First-principles data

PBE run on Li2NbBiO6 [R-3], (11-20) surface, 5.3 Å film finished: surface energy = 0.7 J/m²
PBE run on MnV [Pm-3m], (110) surface, 6.0 Å film (remark: doubtful: it includes the strain energy of another functional's geometry) finished: surface energy = 3.2 J/m²
PET-OMAD-S (machine-learned potential) run on Cs2O [R-3m], (11-20) surface, 10.7 Å film finished: surface energy = 0.2 J/m²
PBEsol run on ordered Ta0.5Nb0.5C [P-6m2], (11-20) surface, 6.0 Å film finished: surface energy = 2.7 J/m²
PBE run on hcp Cu [P63/mmc], (0001) surface, 8.3 Å film finished: surface energy = 1.3 J/m² [observed: Cu (Fm-3m): mean surface energy = 1.725 J/m² (crystal-vapor)]
r2SCAN run on IrO2 [Pa-3], (001) surface, 12.2 Å film finished: surface energy = 2.1 J/m²
r2SCAN run on TiMo [Cmmm], (100) surface, 6.3 Å film (remark: doubtful: it includes the strain energy of another functional's geometry) finished: surface energy = 2.7 J/m²
rVV10 run on ordered Hf0.5Zr0.5N [P4/mmm], (110) surface, 9.0 Å film (remark: doubtful: it includes the strain energy of another functional's geometry) finished: surface energy = 1.7 J/m²
PET-MAD-S 1.6 (machine-learned potential) run on ordered TiGe0.5Si1.5 [C2], (100) surface, 4.2 Å film finished: surface energy = 1.5 J/m²
PBE run on AgInSe2 [P4/nmm], (100) surface, 7.8 Å film (remark: doubtful: it includes the strain energy of another functional's geometry) finished: surface energy = 0.3 J/m²
PBE run on AuIn [P4/mmm], (110) surface, 10.7 Å film finished: surface energy = 0.3 J/m²
PET-OMat-S (machine-learned potential) run on Co2PBr [P-6m2], (11-20) surface, 9.8 Å film finished: surface energy = 0.6 J/m²